Calculated properties

Task: estimate the r2SCAN+rVV10 result for Cl6GaKTl2 in P-3m1.
Answer: hole eff. mass (ab plane) 1.4 mₑ

Q: What does r2SCAN+rVV10 give for C13H18N2O3Sn in P-1?
A: The hole effective mass at 6° from [011] is 3.1 mₑ, the hole effective mass at 12° from [01−1] is 8.9 mₑ and the hole effective mass at 7 degrees from the direction perpendicular to the bc plane is 21 mₑ.